Computed values

Formula, Symmetry, Theory, Bulk modulus [GPa], experiment
orthorhombic hafnium digermanide (HfGe2), Cmcm, r2SCAN+rVV10, 125, -
tetragonal Hf4GaSi, P4/mcc, r2SCAN, 137, -
monoclinic Ca2Pt2Ge, C2/c, LDA, 92, -
cubic Rb6Na4Tl12Pb, Im-3, r2SCAN+rVV10, 19, -
Fe5Al4, I4/mmm, r2SCAN, 137, -
half-Heusler LiGaSn, -, r2SCAN+rVV10, 50, -
BiScS3, R3c, r2SCAN+rVV10, 68, -
rhombohedral Ba2MnRuO6, R-3m, r2SCAN, 118, -
tetragonal Nb3Te2, I4/mmm, r2SCAN+rVV10, 65, -
orthorhombic LiCaSb, Pnma, r2SCAN+rVV10, 39, -
MnAu3In20Se32, Fmm2, r2SCAN+rVV10, 34, -
Zr2Ni2As3, C2/m, r2SCAN, 138, -
orthorhombic Ti2S, Pnnm, r2SCAN, 157, -
Ag2HgSnSe3S, P1, r2SCAN+rVV10, 38, -
tetragonal Sc3Au5, P4/mmm, r2SCAN, 126, -
BaCuTe2, P4/nmm, r2SCAN, 38, -
CaPt3Ga2, P6/mmm, r2SCAN, 149, -
tetragonal ordered Zr1.5Ti0.5Cu, P4mm, r2SCAN, 117, -
tetragonal gallium monoarsenide (GaAs), I4/mmm, r2SCAN+rVV10, 60, GaAs (F-43m): bulk modulus 75.5 GPa
cubic caesium hexafluoromanganate(IV) (Cs2MnF6), Fm-3m, r2SCAN+U, 19, -
orthorhombic PrNi5B2, Immm, r2SCAN, 176, -
Rb2ZrSe3, C2/c, r2SCAN+rVV10, 23, -
monoclinic Cs2Mo3O10, C2/c, r2SCAN+U, 21, -
La2ZnO2, I4/mmm, r2SCAN, 57, -